With PBE+U+D3(BJ), we obtain for N(O) in tetragonal RbCuO (space group I4/mmm) (25% N-doped) a total spin moment per cell of 1 Bohr magnetons and a largest local spin magnetic moment μ_spin of 0.517 Bohr magnetons.
With LDA, we obtain for V(P)⁰ in rhombohedral In2PAs (space group R3m) (supercell of 28 atoms) (remark: doubtful) a total spin moment per cell of 0.000 Bohr magnetons and a largest local spin magnetic moment μ_spin of 0.000 Bohr magnetons.
With PBE+D3(BJ), we obtain for a neutral Ge-on-Se antisite (site 1 of 3) in La3CuGeSe7 (space group P63) (24-atom cell) a total spin moment per cell of 2 Bohr magnetons and a largest local spin magnetic moment μ_spin of 0.529 Bohr magnetons.
With PBE, we obtain for V(K)⁰ in rhombohedral KInS2 (space group R-3m) (supercell of 28 atoms) a total spin moment per cell of 1 Bohr magnetons and a largest local spin magnetic moment μ_spin of 0.048 Bohr magnetons.
Calculations on V(Ga)⁰ in rhombohedral GaSc3O6 (space group R-3) (supercell of 40 atoms) with PBE yield a total spin moment per cell of 3 Bohr magnetons and a largest local spin magnetic moment μ_spin of 0.315 Bohr magnetons.
With LDA, we obtain for Bi(Se)⁰ (next to 3 Bi and 3 Sb) in monoclinic BiSb3Se3Te3 (space group Cm) (supercell of 30 atoms) (remark: doubtful) a total spin moment per cell of 0.074 Bohr magnetons and a largest local spin magnetic moment μ_spin of 0.006 Bohr magnetons.
Calculations on V(Te)⁰ (site 3 of 5) in trigonal Sc2MnGeTe5 (space group P3m1) (supercell of 36 atoms) with rev-vdW-DF2 (remark: doubtful: the moment doesn't fit the electron count, so bands are partly filled on this k-mesh) yield a total spin moment per cell of 18.22 Bohr magnetons and a largest local spin magnetic moment μ_spin of 4.046 Bohr magnetons.
Calculations on Co substituting for Ni in NiFeSb (space group R3m) (1 in 8) with r²SCAN (remark: doubtful: the moment doesn't fit the electron count, so bands are partly filled on this k-mesh) yield a total spin moment per cell of 0.717 Bohr magnetons and a largest local spin magnetic moment μ_spin of 3.302 Bohr magnetons.
With PBEsol, we obtain for V(Sn)⁰ in rutile tin(IV) oxide (supercell of 24 atoms) a total spin moment per cell of 3.975 Bohr magnetons and a largest local spin magnetic moment μ_spin of 0.611 Bohr magnetons.
With PBEsol, we obtain for a neutral Hf vacancy (site 1 of 2) in Hf3ZrO8 (space group Pmm2) (24-atom cell) a total spin moment per cell of 4 Bohr magnetons and a largest local spin magnetic moment μ_spin of 0.607 Bohr magnetons.
With PBE, we obtain for P substituting for O (site 1 of 2) in SnSiO4 (space group C2221) (1 in 16) a total spin moment per cell of 1 Bohr magnetons and a largest local spin magnetic moment μ_spin of 0.371 Bohr magnetons.
With LDA, we obtain for Pb(Ti) in a sheet of titanous chloride (25% Pb-doped) a total spin moment per cell of 1.987 Bohr magnetons and a largest local spin magnetic moment μ_spin of 0.655 Bohr magnetons.
With LDA, we obtain for Co(Cu) in hexagonal Cu3Sn (space group P6_3/mmc) (16.7% Co-doped) (remark: doubtful) a total spin moment per cell of 0.005 Bohr magnetons and a largest local spin magnetic moment μ_spin of 0.005 Bohr magnetons.
Calculations on Au(Cu) in cubic YCu2Er (space group Fm-3m) (substitution level 1/16) with r²SCAN (remark: doubtful) yield a total spin moment per cell of 22.65 Bohr magnetons.
Calculations on vanadium at the titanium position in tetragonal strontium titanium trioxide (space group P4/mmm) (biaxial ε∥ = +1.5% on (001), 16.7% V) with PBEsol yield a total spin moment per cell of 1 Bohr magnetons and a largest local spin magnetic moment μ_spin of 0.551 Bohr magnetons.
With rev-vdW-DF2, we obtain for Bi(Mo) (site 1 of 4) in monoclinic Mo4SSeTe6 (space group Pm) (substitution level 1/8) (remark: doubtful) a total spin moment per cell of 0.105 Bohr magnetons and a largest local spin magnetic moment μ_spin of 0.040 Bohr magnetons.
With PBE, we obtain for Cu substituting for Zn in ScZnAlO4 (space group R3m) (under -3% of biaxial strain in the (0001) plane (on the ordered crystal's own axes), 1 in 4) a total spin moment per cell of 1 Bohr magnetons and a largest local spin magnetic moment μ_spin of 0.579 Bohr magnetons.
With PBE, we obtain for a neutral Sb vacancy (site 6 of 6) in GaAl5Sb6 (space group Cm) (36-atom cell) (remark: doubtful) a total spin moment per cell of 0.137 Bohr magnetons and a largest local spin magnetic moment μ_spin of 0.035 Bohr magnetons.
With rVV10, we obtain for Re(Mo) in hexagonal WMoS2Te2 (space group P-6m2) (ε_biaxial = -1.6%, strain plane (0001) in the ordered-cell basis, doping level 1/4) (remark: doubtful) a total spin moment per cell of 0.250 Bohr magnetons and a largest local spin magnetic moment μ_spin of 0.102 Bohr magnetons.
Calculations on V(Si)⁰ (site 7 of 9) in triclinic Si9Ge3N16 (space group P1) (supercell of 28 atoms) with LDA (remark: doubtful: the run may have ended in a false, metastable or unconverged electronic or spin state) yield a total spin moment per cell of 1.967 Bohr magnetons and a largest local spin magnetic moment μ_spin of 0.646 Bohr magnetons.
With PBE, we obtain for P substituting for O (site 4 of 5) in TiSiO4 (space group C2) (1 in 24) a total spin moment per cell of 1.002 Bohr magnetons and a largest local spin magnetic moment μ_spin of 0.373 Bohr magnetons.
With PBEsol, we obtain for Sn(Bi) in R-phase bismuth iron oxide (substitution level 1/6) (remark: doubtful) a total spin moment per cell of 0.060 Bohr magnetons and a largest local spin magnetic moment μ_spin of 3.623 Bohr magnetons.
With HSE06, we obtain for a neutral Si vacancy in diamond cubic Si (space group Fd-3m) (32-atom cell) (remark: doubtful) a total spin moment per cell of 0.500 Bohr magnetons and a largest local spin magnetic moment μ_spin of 0.039 Bohr magnetons.
Calculations on a neutral Ga vacancy (site 1 of 4) in Ga2AlN3 (space group Cm) (24-atom cell) with PBE+D3(BJ) yield a total spin moment per cell of 3 Bohr magnetons and a largest local spin magnetic moment μ_spin of 0.620 Bohr magnetons.
With PBEsol, we obtain for N(i)⁰ in trigonal Ga2InN3 (space group P3m1) (supercell of 24 atoms) a total spin moment per cell of 1.042 Bohr magnetons and a largest local spin magnetic moment μ_spin of 0.340 Bohr magnetons.
Calculations on Pb(In) in CuPt-ordered InAlP2 (substitution level 1/7) with PBE+D3 yield a total spin moment per cell of 0.924 Bohr magnetons and a largest local spin magnetic moment μ_spin of 0.203 Bohr magnetons.
Calculations on N(O) in stishovite (silicon(IV) oxide) (space group P4_2/mnm) (substitution level 1/16) with PBE yield a total spin moment per cell of 1 Bohr magnetons and a largest local spin magnetic moment μ_spin of 0.881 Bohr magnetons.
With PBE, we obtain for Cl(S) (site 2 of 3) in 6H-zinc monosulfide (space group P6_3mc) (16.7% Cl-doped) (remark: doubtful) a total spin moment per cell of 0.223 Bohr magnetons and a largest local spin magnetic moment μ_spin of 0.046 Bohr magnetons.
Calculations on B(Si) (next to 4 N) in N-melilite (Y2Si3N4O3) (substitution level 1/12) with PBE yield a total spin moment per cell of 1 Bohr magnetons and a largest local spin magnetic moment μ_spin of 0.121 Bohr magnetons.
With PBE+D4, we obtain for V(Sb)⁰ in aluminium antimonide (supercell of 32 atoms) (remark: doubtful) a total spin moment per cell of 0.498 Bohr magnetons and a largest local spin magnetic moment μ_spin of 0.085 Bohr magnetons.
Calculations on N(O) in tetragonal Cd2ZrO4 (space group I4_1/amd) (substitution level 1/16) with AM05 yield a total spin moment per cell of 0.999 Bohr magnetons and a largest local spin magnetic moment μ_spin of 0.416 Bohr magnetons.
Calculations on Al(i)⁰ in rhombohedral ScAlN2 (space group R3m) (supercell of 28 atoms) with LDA (remark: doubtful) yield a total spin moment per cell of 0.001 Bohr magnetons and a largest local spin magnetic moment μ_spin of 0.002 Bohr magnetons.